Calculated properties

Compound; Symmetry; System; Functional; Remark; Result
ZrSe2; -; sheet; PBEsol; -; hole mass (harmonic mean over directions) 0.161 m_e
GeSi2; I-4m2, No. 119; -; PBE; -; lowest optical phonon at the zone centre (negative if imaginary) 98.59 cm⁻¹
Ni2Co3Si10; C2/m, No. 12; +2.4% equibiaxial strain in (001); PBE; -; "density of states within about 0.4 eV of the Fermi level 0.244 states/eV per atom; energy relative to the unstrained cell 11.14 meV/atom; mean in-plane stress, positive in tension 5.644 GPa"
MoWP2Br2; P-6m2, No. 187; under 1 GPa; rev-vdW-DF2; -; density of states within about 0.2 eV of the Fermi level 0.959 states/eV per atom
Ga3Sn5; R-3m, No. 166; -; PBEsol; -; "density 7.025 g/cm³; mean distance to the nearest neighbour 3.216 Å; lattice constant a 6.468 Å; lattice constant c 15.71 Å; mean distance from the Sn site to its 12 nearest neighbours 3.225 Å"
RuZnSrO4; I4mm, No. 107; -; MACE-MPA-0 (machine-learned potential); -; volume 13.2 Å³/atom
Al3Te4; Fd-3m, No. 227; -; MACE-MPA-0 (machine-learned potential); without LO-TO splitting; top optical phonon 304 cm-1
LiKTe; P4/nmm, No. 129; -; GW (G0W0@PBE); -; calculated band gap 3.93 eV